First-principles data

V2ReS6 (Cm) by r²SCAN+D3(BJ) -> crystallographic density D_x 5.264 g/cm³, nearest-neighbor distance averaged over all atoms 2.337 Å, lattice parameter a 5.427 Å, cell parameter along the b axis 9.402 Å, c 6.208 Å, conventional unit-cell parameter β 106.9 deg